First-principles data

When B1 O3 Rh1 in R-3c is calculated with HSE06 (remark: doubtful: it includes the strain energy of another functional's geometry), the E_f is -1.8 eV per atom.

We ran LDA on Ag4 Ba1 Sr2 in Immm (remark: doubtful: it includes the strain energy of another functional's geometry) and found that its E_f is -0.2 eV per atom.

When Cd2 Hg1 Se1 Te2 in Imm2 is calculated with PBEsol, the average volume per atom is 26 Å3/atom.

When Cl6 Co1 Rh1 in R-3 (pressurized to 6 GPa) is calculated with rMS-RPBEl, the net magnetic moment μ is 0.3 μ_B/atom.

When Ga2 Pt2 Zn1 in P-3m1 is calculated with PBEsol (remark: without LO-TO splitting), the highest-frequency Γ mode without LO–TO splitting is 224 1/cm.

When Cl6 Cs1 Mn1 Y1 in P-31c is calculated with PET-OMat-S (machine-learned potential), the E_f is -2.1 eV per atom.

We ran r2SCAN+rVV10 on TaAg5 in C2/m and found that its density of states within about 0.2 eV of the Fermi energy is 0.393 states/eV per atom.

We ran PBEsol on In1 Ti5 in Cmmm (+0.75% uniaxial strain parallel to [010]) and found that its density of states within about 0.2 eV of the Fermi energy is 1.341 states/eV per atom, its energy relative to the unstrained structure is 0.017 meV/atom and its uniaxial stress (tension positive) is 0.376 GPa.

When Al2 Mg3 S6 in R3 is calculated with HSE06, the average volume per atom is 23 Å3/atom.

We ran HSE06 on a sheet of Hf1 Se8 Sn3 and found that its calculated direct band gap is 1.333 eV.

When simple cubic P (pressurized to 10 GPa) is calculated with HSE06+D3(BJ), the calculated energy band gap is 0.0 eV. As measured, P (black phosphorus, Cmce) at ambient pressure has a band gap of 0.3 eV (direct).

When Bi1 O3 Si2 in Cmcm is calculated with r2SCAN+rVV10, the average volume per atom is 18 Å3/atom.

When spinel ZnGa2O4 (+1.6% uniaxial strain parallel to [001]) is calculated with HSE06 (remark: doubtful), the directionally averaged hole effective mass (harmonic mean) is 1.479 m0.

When Co6 Nb1 Ta1 in Pmm2 is calculated with PBEsol, the average volume per atom is 12 Å3/atom.

When HfZrNb2Ga2 in P4/nmm is calculated with rMS-RPBEl (remark: doubtful: it includes the strain energy of another functional's geometry), the E_f is -0.5 eV per atom.

When Ba1 H1 I1 O1 in P63mc is calculated with PBEsol, the directionally averaged hole effective mass (harmonic mean) is 1.058 m0, the isotropic shear modulus μ (Hill approximation) is 7.80 GPa, the modulus of elasticity (Hill average) is 21.44 GPa, the elastic modulus C11 is 47.53 GPa and the elastic modulus C12 is 24.09 GPa.